HSE06 gives copper metaborate CuB2O4 an optical dielectric constant of 3.14.

B3LYP predicts that LiNb3O8 [P21/c] has an optical dielectric constant of 4.74.